Calculated properties

Crystal  Symmetry  System  Theory  Remark  Net spin moment of the cell [μB]  Largest spin moment on one atom [μB]
BaSnF6  Fm-3m  neutral Cu interstitial, 32-atom cell  DFT (r2SCAN)  -  1  0.313
lithium triniobate  Cm  Mg incorporated on the Li sublattice, substituted fraction x = 1/4  DFT (PBEsol)  doubtful: the moment doesn't fit the electron count, so bands are partly filled on this k-mesh  0.505  0.095
vesignieite (BaCu3H2O10V2)  C2/m  S incorporated on the O sublattice (site 1 of 4), substituted fraction x = 1/20  r²SCAN+D3(BJ)  not the ground state  6  0.723
CuH2O5Se  P-1  S incorporated on the O sublattice (site 5 of 5), substituted fraction x = 1/20  DFT (r2SCAN)  -  4  0.744